DFT results

[r2SCAN] MgCu2-type Al2La (remark: not checked against measurements): Fermi surface area summed over both spins = 18.5 Å⁻², mean Fermi velocity = 4.77 ×10⁵ m/s, density of states at the Fermi level = 0.609 states/(eV atom)